Task: estimate the r2SCAN+rVV10 result for La₉Sb₅O₅ (P4/n).
Answer: 450 nm reflectance 33 %, 550 nm reflectance 34 %, 633 nm reflectance 32 % and 650 nm reflectance 31 %

Q: What does r2SCAN give for ZrIrCuIn (F-43m)?
A: The rigidity modulus is 45.5 GPa, the E is 125 GPa, the Poisson ratio is 0.37, the theoretical density is 11.3 g/cc, the bulk modulus −V(∂P/∂V) is 167 GPa and the A^U is 1.8.

Task: estimate the r2SCAN result for Ni₂Pt (Immm).
Answer: DOS at E_F with SOC 1.13 per eV per atom and cohesive energy including spin-orbit coupling 4.85 eV/atom

Task: estimate the r2SCAN+rVV10 result for C₄H₁₀ClF₂N (P2₁/c).
Answer: energy separation between the two highest valence bands 0.00 eV